Relaxed structures from a DFT study of an Al vacancy near the interface of SiO2 on the polar faces of Al0.25Ga0.75N

They can include metastable forms and reference structures, such as a clean host or a free molecule. Learned potentials proposed many of the starting structures, and made any amorphous part.

A periodic cell (Al39Ga118H12N150O146Si66, charge -3), relaxed in HSE06:
531
Lattice="11.0371 11.4701 0 -11.9201 11.4701 0 0.8757 -0.6175 24.9292" pbc="T T T"
N -2.963 7.174 0.466
N -9.163 8.83 0.457
N 2.311 8.837 0.452
N -3.427 18.64 0.53
N -6.837 11.058 0.587
N 4.633 11.064 0.609
N -2.06 4.149 0.682
N 3.305 5.708 0.729
N 0.176 6.439 0.717
N -6.041 7.925 0.682
N 5.424 7.933 0.71
N -2.505 15.624 0.687
N 5.812 16.359 0.743
N 2.867 17.182 0.728
N -0.268 17.911 0.724
N -0.706 9.564 0.835
N -3.681 10.326 0.831
N -5.671 16.354 0.751
N -1.092 1.124 0.94
N 1.047 3.384 0.857
N 7.796 10.324 0.88
N -10.021 11.878 0.87
N 1.454 11.886 0.872
N -1.531 12.606 0.915
N -4.683 13.366 0.863
N 6.797 13.37 0.879
N -7.775 14.155 0.938
N 0.606 14.862 0.86
N -1.149 21.027 0.865
N 3.706 14.162 0.96
Ga -3.432 5.41 1.249
Ga -1.171 7.716 1.24
Ga -7.362 9.298 1.242
Ga 4.099 9.299 1.24
Ga 1.936 7.027 1.283
Ga -4.243 8.516 1.308
Ga 7.226 8.509 1.341
Al -10.403 10.059 1.305
Al 1.063 10.065 1.294
Ga -8.151 12.31 1.34
Ga 3.312 12.319 1.336
Ga -3.883 16.857 1.285
Ga 1.495 18.502 1.292
Ga -1.612 19.175 1.266
Ga -2.449 2.389 1.419
Ga 2.807 3.957 1.44
Ga -0.308 4.691 1.352
Al 5.032 6.161 1.393
Al -1.978 10.858 1.435
Ga -5.115 11.552 1.394
Ga 6.362 11.555 1.378
Ga -2.9 13.855 1.423
Ga 2.358 15.441 1.441
Ga -0.758 16.162 1.363
Al 4.594 17.644 1.385
Al 0.613 1.645 1.472
Al 9.506 10.848 1.464
Al 0.158 13.124 1.472
Ga -6 14.623 1.513
Ga 5.481 14.64 1.508
N -3.423 5.441 3.228
N -1.185 7.722 3.208
N -4.306 8.466 3.228
N -7.354 9.21 3.205
N 4.127 9.229 3.23
N 1.129 9.984 3.2
N -1.627 19.186 3.234
N 0.684 21.448 3.214
N 0.643 1.64 3.326
N -0.293 4.688 3.288
N 5.022 6.22 3.284
N 1.991 7.015 3.259
N 7.178 8.481 3.278
N -1.996 10.807 3.284
N 9.467 10.788 3.329
N -5.131 11.554 3.311
N 6.351 11.554 3.319
N -8.177 12.331 3.279
N 3.306 12.325 3.297
N 0.209 13.117 3.326
N -2.919 13.873 3.339
N -0.733 16.16 3.296
N -3.868 16.913 3.258
N 4.581 17.675 3.279
N 1.547 18.478 3.265
N 2.82 4 3.364
N 8.551 13.869 3.355
N -6.005 14.678 3.399
N 5.486 14.669 3.415
N 2.384 15.466 3.368
Ga -1.129 1.12 3.942
Ga -2.07 4.208 3.927
Al 3.28 5.745 3.917
Ga 0.179 6.484 3.878
Ga -2.955 7.229 3.894
Al -6.035 7.994 3.863
Al 5.441 7.982 3.879
Al -9.059 8.759 3.908
Al 2.402 8.759 3.889
Ga -0.69 9.513 3.872
Ga 7.683 10.269 3.934
Ga 4.59 11.019 3.932
Ga -9.933 11.798 3.902
Ga 1.522 11.799 3.882
Ga -1.588 12.592 3.94
Al -5.586 16.429 3.944
Al 5.901 16.444 3.916
Al 2.837 17.219 3.919
Ga -0.255 17.944 3.9
Ga -3.386 18.678 3.917
Ga -1.106 20.966 3.886
Ga 1.051 3.431 3.953
Ga -3.8 10.282 3.964
Ga -6.874 11.024 4.003
Ga -4.697 13.326 4.048
Ga 6.789 13.342 3.976
Ga -7.77 14.117 3.96
Ga 3.696 14.128 3.956
Ga 0.602 14.907 3.959
Ga -2.514 15.659 3.958
N 3.251 5.761 5.814
N 0.216 6.442 5.845
N -2.915 7.176 5.83
N -6.046 8.003 5.772
N 5.44 8.043 5.782
N 2.448 8.735 5.811
N -0.622 9.501 5.808
N -3.645 10.132 5.794
N -7.111 10.924 5.839
N -10.012 11.821 5.831
N 1.532 11.815 5.824
N 5.911 16.421 5.807
N -5.589 16.495 5.825
N 2.808 17.212 5.82
N 1.952 20.155 5.825
N -1.12 20.974 5.828
N 1.011 3.441 5.879
N -2.011 4.187 5.87
N 7.648 10.307 5.885
N 4.622 11.012 5.892
N -1.561 12.59 5.867
N 9.885 12.575 5.871
N 6.768 13.302 5.907
N -4.651 13.53 5.873
N -7.794 14.13 5.888
N 3.695 14.118 5.893
N 0.583 14.917 5.888
N -2.418 15.722 5.888
N -0.228 17.916 5.87
N -3.369 18.719 5.864
Ga 2.808 3.95 6.449
Al -0.272 4.691 6.444
Al 1.951 6.981 6.417
Ga -1.161 7.747 6.425
Ga -4.257 8.524 6.443
Al -7.324 9.253 6.443
Ga 1.1 10.031 6.443
Ga -2.038 10.775 6.423
Al 1.505 18.441 6.442
Ga 0.628 1.619 6.477
Ga -3.37 5.442 6.506
Ga 5.032 6.259 6.501
Ga 7.202 8.499 6.5
Al 4.173 9.256 6.451
Ga 9.463 10.771 6.456
Al 6.349 11.552 6.486
Ga -8.186 12.294 6.459
Ga 3.28 12.313 6.481
Ga 0.194 13.093 6.469
Ga -2.94 13.867 6.455
Ga 8.56 13.855 6.457
Ga -5.982 14.647 6.486
Ga 5.476 14.652 6.484
Ga 2.358 15.426 6.466
Al -0.706 16.171 6.476
Ga -3.821 16.915 6.516
Ga 4.598 17.709 6.472
Ga -1.587 19.206 6.475
Ga 0.661 21.5 6.453
N -0.271 4.658 8.329
N 1.961 6.962 8.325
N 0.665 1.57 8.423
N 2.83 3.921 8.387
N -1.16 7.757 8.378
N -4.278 8.458 8.41
N -7.269 9.203 8.402
N 4.213 9.234 8.365
N -10.382 10.083 8.43
N 1.118 10.098 8.411
N -1.981 10.774 8.375
N 9.466 10.759 8.393
N 6.345 11.571 8.382
N -8.248 12.365 8.426
N 3.258 12.355 8.438
N 0.249 13.057 8.415
N 8.557 13.843 8.377
N -2.894 13.882 8.381
N 5.448 14.684 8.439
N 2.391 15.39 8.404
N -0.694 16.146 8.368
N 1.519 18.436 8.356
N -1.611 19.235 8.424
N -3.414 5.424 8.463
N 5.084 6.259 8.497
N 7.162 8.48 8.466
N -6.042 14.721 8.451
N -3.858 16.916 8.479
N 4.651 17.68 8.462
N -5.107 11.597 8.731
Ga 0.147 6.453 8.915
Ga 2.418 8.761 8.902
Ga -3.803 10.294 8.909
Ga -6.855 11.084 8.893
Ga -1.588 12.59 8.932
Al -7.774 14.14 8.923
Al 3.697 14.147 8.934
Ga 1.963 20.238 8.944
Ga 1.062 3.381 9.024
Ga -2.034 4.155 9.004
Ga 3.311 5.675 9.016
Al -5.962 7.965 9.044
Ga -0.66 9.527 9.011
Ga 7.687 10.275 8.997
Ga 4.586 11.04 9.019
Al 1.537 11.845 9.041
Ga 9.895 12.566 8.972
Ga -4.681 13.386 8.986
Ga 6.79 13.372 9.014
Ga -2.474 15.638 9.029
Ga 2.865 17.159 9.028
Ga -0.286 17.936 8.97
Ga -2.923 7.235 9.069
Al -9.938 11.828 9.06
Ga 0.613 14.857 9.059
Al -5.579 16.42 9.132
Al 5.909 16.407 9.117
Ga -3.378 18.703 9.105
Ga -1.104 21.002 9.088
Al 5.452 8.006 9.15
N 0.196 6.47 10.844
N 2.397 8.686 10.843
N -1.59 12.608 10.844
N -7.816 14.183 10.765
N 3.665 14.194 10.771
N -2.015 4.09 10.916
N -3.691 10.237 10.884
N 7.713 10.289 10.918
N 9.874 12.583 10.878
N -2.447 15.593 10.95
N -0.23 17.978 10.899
N 2 20.187 10.944
N 1.017 3.306 10.97
N 3.236 5.719 11.001
N -2.875 7.211 11.017
N -5.991 8.001 11.015
N -0.591 9.553 11.018
N -6.933 11.027 10.994
N 4.551 11.022 11.008
N -9.927 11.846 11.008
N 1.568 11.861 11.006
N -4.619 13.444 10.989
N 6.828 13.378 10.965
N 0.57 14.77 11.022
N 2.799 17.198 11.012
N -3.363 18.713 11.047
Al 1.914 6.947 11.131
N 5.37 8.081 11.147
N -5.593 16.415 11.102
N 5.9 16.384 11.087
N -1.066 21.043 11.072
Al -7.303 9.275 11.234
Al 1.491 18.449 11.225
Ga -1.98 10.823 11.346
Ga -5.059 11.579 11.348
Al 0.574 1.539 11.547
Ga -0.25 4.662 11.501
Ga 1.202 10.044 11.528
Ga 9.463 10.82 11.509
Ga 6.372 11.576 11.504
Ga -8.107 12.441 11.461
Ga 3.376 12.467 11.482
Al 8.597 13.833 11.539
Ga -0.694 16.159 11.545
Ga 2.782 3.877 11.627
Ga -3.285 5.396 11.626
Al 3.973 9.33 11.648
Al 0.103 12.984 11.59
Al -2.877 13.845 11.56
Ga -6.075 14.54 11.561
Ga 5.397 14.542 11.56
Ga 2.334 15.366 11.642
Ga -1.095 7.728 11.7
Ga -4.159 8.532 11.653
Ga 7.245 8.538 11.683
Ga -10.302 10.058 11.728
Ga -3.747 16.875 11.656
Ga -1.565 19.221 11.743
Ga 4.992 6.214 11.796
Ga 4.573 17.681 11.767
O -6.872 13.493 13.026
O 4.607 13.458 13.03
O 2.736 9.712 13.11
O 0.229 1.024 13.181
H 2.802 3.822 13.155
H -0.879 7.854 13.22
O -4.99 11.376 13.158
O -0.279 12.251 13.154
O -2.567 13.569 13.243
O 8.843 13.613 13.239
H 2.408 15.279 13.167
O -0.114 5.114 13.25
O 6.495 11.417 13.28
O -0.565 16.645 13.287
H -1.428 19.319 13.268
O -2.806 5.235 13.359
O -3.982 8.89 13.434
O -9.713 9.757 13.443
O -3.262 16.737 13.394
O 7.524 8.939 13.456
O 4.945 6.088 13.638
O 4.511 17.601 13.604
O 9.089 11.058 13.724
Si 9.845 12.575 13.938
Si -4.082 10.391 14.017
Si 7.511 10.437 14.021
O -2.513 11.029 14.015
Si -1.671 12.465 13.991
Si -1.42 5.222 14.164
Si -1.876 16.735 14.2
O 2.758 19.254 14.53
Si -6.771 13.758 14.623
Si 4.729 13.759 14.632
O 3.241 7.699 14.723
Si -8.82 9.311 14.692
Si 3.022 9.283 14.692
O -7.487 10.245 14.744
O -5.615 14.916 14.797
O 5.912 14.891 14.752
O 4.418 10.028 14.942
Si 3.631 17.932 14.91
Si 4.11 6.353 14.984
O -1.408 6.542 15.14
O -8.25 14.181 15.138
O -1.362 4.008 15.228
O 2.963 5.225 15.244
O 3.275 14.241 15.156
O -1.79 15.503 15.239
O 2.522 16.765 15.2
O -1.893 18.043 15.202
O -0.889 1.467 15.487
O -4.869 10.339 15.46
O 6.941 10.528 15.548
O -6.366 12.497 15.531
O -1.246 12.95 15.479
O 5.121 12.498 15.554
O 1.106 3.251 15.717
Si -6.37 10.896 15.73
O 0.694 14.764 15.659
Si 2.646 3.747 15.82
O 1.894 9.604 15.812
Si 5.391 10.938 15.848
Si 2.221 15.289 15.793
O -3.775 5.612 15.851
O -4.23 17.069 15.924
Si -0.459 2.955 16.013
Si -0.865 14.445 15.99
Si 6.626 15.578 16.039
Si -4.849 15.548 16.077
O 1.415 20.866 16.085
Si -2.567 6.674 16.235
O -6.518 6.664 16.305
Si -3.033 18.138 16.32
O 5.009 6.538 16.367
O -2.861 8.27 16.453
O 8.556 8.256 16.595
O -0.565 9.656 16.578
O -3.806 14.49 16.702
O 7.619 14.514 16.742
O -1.085 21.104 16.741
Si 0.949 9.413 17.13
O 5.409 15.805 17.088
O -6.849 10.542 17.24
O -6.012 15.712 17.199
Si -2.024 9.407 17.257
Si 0.412 20.807 17.322
O 2.951 3.785 17.387
Si 9.382 9.387 17.424
O 4.944 10.586 17.354
O 2.467 15.343 17.368
O -2.912 10.745 17.494
O -0.927 3.056 17.576
O -1.323 14.521 17.562
Si 5.074 17.298 17.613
Si 5.55 5.735 17.701
O -2.075 6.185 17.701
O 8.523 10.74 17.695
O -2.506 17.638 17.77
O 1.062 7.95 17.873
Si -2.884 14.423 18.039
Si -2.482 2.987 18.071
O 0.475 19.353 18.066
O 1.373 10.551 18.225
O -4.622 6.319 18.441
O -10.178 10.498 18.376
O 6.873 6.253 18.537
O 3.894 17.147 18.703
Si 3.077 4.594 18.752
O 4.346 5.607 18.761
O -1.624 8.95 18.764
Si -6.673 10.983 18.784
Si -3.54 11.48 18.818
O -3.125 13.029 18.794
Si 2.657 16.098 18.755
O 1.776 5.54 18.948
Si -3.118 5.809 18.88
Si 4.9 11.017 18.905
O 8.356 13.084 18.881
Si -3.533 17.215 18.947
O -2.132 20.403 18.929
O -2.97 4.197 19.049
O -5.119 11.338 18.951
Si 7.971 11.532 19.016
O -7.521 12.346 19.066
O 3.999 12.358 19.067
O -3.373 15.602 19.056
O 1.347 16.985 19.088
Si 1.339 7.072 19.236
O 6.405 11.414 19.262
Si 0.88 18.501 19.393
O -7.105 9.728 19.742
O 3.303 3.405 19.81
O 4.378 9.741 19.773
Si 1.182 11.098 19.753
O 2.956 14.886 19.768
Si -10.299 11.075 19.889
O 2.568 7.796 19.986
O 1.641 12.633 19.978
O 2.055 1.152 20.054
Si -1.596 9.866 20.108
O -2.923 10.766 20.137
O -0.366 10.908 20.147
Si -8.377 13.301 20.077
Si 3.127 13.311 20.06
O 2.119 19.274 20.073
O -2.633 6.531 20.233
O 0.039 6.919 20.211
Si 9.88 9.845 20.273
O 8.62 10.837 20.327
O -3.053 17.912 20.317
O 11.142 10.839 20.358
O -0.388 18.326 20.397
Si -8.227 9.102 20.744
Si 3.211 9.093 20.702
O 2.056 10.222 20.789
O -9.349 10.254 20.894
Si -1.349 7.151 21.006
Si -1.805 18.568 21.115
O -1.507 8.745 21.247
O -1.992 20.157 21.373
O -7.543 13.348 21.452
O 3.914 13.337 21.464
O -6.115 11.2 22.095
O 5.346 11.203 22.116
O 3.616 8.639 22.208
O -7.815 8.652 22.252
O -1.412 6.475 22.502
Si -6.662 12.618 22.575
Si 4.81 12.63 22.589
O -1.867 17.919 22.616
O 5.368 4.209 23.233
O -5.313 8.634 23.165
O 6.122 8.637 23.184
O 4.923 15.666 23.233
O -0.008 4.314 23.281
O 1.566 7.314 23.262
O -5.478 13.415 23.341
O 6.007 13.416 23.346
O -0.439 15.775 23.288
O 1.146 18.775 23.259
O -1.228 1.92 23.376
O -2.688 4.078 23.376
O 2.771 4.702 23.35
O -4.066 6.259 23.392
O 7.384 6.253 23.43
O -1.677 13.406 23.36
O -3.135 15.564 23.394
O 2.333 16.171 23.355
O 1.558 0.851 23.508
Ga -5.438 10.373 23.547
O -3.694 10.905 23.542
O 1.124 12.338 23.496
O 4.252 18.08 23.547
O 4.671 6.617 23.563
O -2.722 8.34 23.556
O 8.702 8.321 23.634
Si 2.718 8.374 23.559
O 10.334 10.335 23.642
O -1.126 10.355 23.608
Ga 6.023 10.375 23.56
O 7.769 10.896 23.6
Si 2.288 19.84 23.576
Ga 1.213 5.571 23.703
Si -2.513 6.758 23.665
O -9.443 9.852 23.688
O 2.056 9.871 23.672
O -7.793 12.133 23.704
O 3.691 12.155 23.733
Ga -4.895 15.179 23.744
Ga 6.587 15.189 23.732
Ga 0.772 17.04 23.708
Si -2.988 18.206 23.741
Si -1.253 3.461 23.8
Si -5.314 7.237 23.848
Si -1.698 14.94 23.806
Ga -0.182 0.576 23.898
Si 4.218 5.075 23.865
Si 6.143 7.24 23.87
Ga -0.624 12.068 23.883
Si 3.78 16.549 23.863
Si 8.869 9.849 24.047
Si -2.596 9.865 24.002
Si -9.182 11.404 24.047
Si 2.294 11.422 24.048
H 0.118 9.041 24.746
H 1.954 2.745 24.764
H -3.842 12.707 24.77
H 7.636 12.716 24.786
H 1.509 14.228 24.766
H -0.324 20.504 24.776
H -6.815 13.57 24.855
H 4.664 13.576 24.877
